First-principles data

DFT (PBEsol) run on TiHfSi4 (Amm2), ε_[100] = +1.2%, uniaxial finished: DOS near EF (about ±0.2 eV) = 0.234 states/eV per atom, ΔE vs. the undeformed cell = 1.577 meV per atom, σ_uniaxial (tensile > 0) = 3.036 GPa
revPBE run on orthorhombic RuB2, ε_[100] = -1.6%, uniaxial finished: DOS near EF (about ±0.2 eV) = 0.197 states/eV per atom
MS2 run on PbGe (F-43m), same cell size and shape as PbSn finished: DOS near EF (about ±0.2 eV) = 0.260 states/eV per atom, ⟨vF⟩ = 7.519 10⁵ m/s, VRH shear modulus G = 15.34 GPa, E_Hill = 35.31 GPa, stiffness matrix element C11 = 33.05 GPa, stiffness matrix element C12 = 8.76 GPa
DFT-LDA run on Nb2CSi (R-3m) finished: DOS near EF (about ±0.2 eV) = 0.651 states/eV per atom, ⟨vF⟩ = 4.384 10⁵ m/s
DFT (PBE) run on SnLa2 (P63/mmc) finished: DOS near EF (about ±0.2 eV) = 1.753 states/eV per atom, VRH shear modulus G = 17.32 GPa, E_Hill = 46.22 GPa, stiffness matrix element C11 = 67.23 GPa, stiffness matrix element C12 = 45.46 GPa, stiffness matrix element C13 = 27.90 GPa
DFT (PBE) run on In2GaSe3 (P-3m1), on the lattice of In2GaTe3 (remark: doubtful) finished: DOS near EF (about ±0.2 eV) = 0.429 states/eV per atom
DFT (PBEsol) run on NbBiCa2O6 (P4/mmm) (remark: doubtful) finished: DOS near EF (about ±0.2 eV) = 0.146 states/eV per atom
vdW-DF-C09 run on Si4GeSn3 (Cmm2) finished: DOS near EF (about ±0.2 eV) = 0.033 states/eV per atom
r²SCAN+D3(BJ) run on LiCd2Ge (F-43m), under 1.5 GPa pressure finished: DOS near EF (about ±0.2 eV) = 0.341 states/eV per atom, ⟨vF⟩ = 10.09 10⁵ m/s
DFT (PBEsol) run on GaZn4Ni5 (P4/m), ε_[001] = -3.6%, uniaxial finished: DOS near EF (about ±0.2 eV) = 0.449 states/eV per atom
DFT (r2SCAN) run on SnTi3 (Fm-3m) finished: DOS near EF (about ±0.2 eV) = 0.534 states/eV per atom, ⟨vF⟩ = 2.573 10⁵ m/s, spin polarisation near the Fermi level = -27.38 %, largest single-site spin moment (m_max) = 1.300 Bohr magnetons
optB88-vdW run on Nb3Ta2N5 (C2/m), under 16 GPa pressure finished: DOS near EF (about ±0.2 eV) = 0.353 states/eV per atom